{"compound": "2H-VTe2", "method": "r²SCAN+D4", "modulus of rigidity (G) [GPa]": 19, "E [GPa]": 47}
{"compound": "LiInPb2", "space_group": "P4/mmm", "system": "(2 1 2) surface plane", "method": "DFT-r2SCAN", "electron work function [eV]": 3.83}
{"compound": "Nb3Ge2", "space_group": "P4/mbm", "method": "DFT-r2SCAN", "mean atomic volume [Å³/atom]": 16.7}
{"compound": "RuOs3Si4", "space_group": "Im-3m", "method": "phonons alone in r²SCAN, at 300 K", "electron mean free path λ at room temperature (r2SCAN) [nm]": 39.6}
{"compound": "Li2AuSn", "space_group": "F-43m", "system": "wavelength: 633, thickness: 10", "method": "PBEsol, for the best-conducting or the mean polarisation", "energy ħω_pl of the lowest plasma resonance (highest-conductivity or mean polarisation) [eV]": 2.12}
{"compound": "CdAlGe3Si3AsS", "space_group": "R3m", "method": "DFT-r2SCAN", "mass density [g/cc]": 4.07, "formation energy with respect to competing phases [meV atom⁻¹]": 47, "atomization energy per atom [eV atom⁻¹]": 3.85}
{"compound": "Cu2O", "space_group": "Pn-3m", "system": "carriers: electrons", "method": "a thermal average over PBEsol's bands (fitted to HSE06's)", "electron conductivity mass m*c from the HSE06 band structure [mₑ]": 0.872}
{"compound": "MgGa2GeN4", "space_group": "Cmc21", "method": "r²SCAN+rVV10", "net magnetization [μB/atom]": 0.00}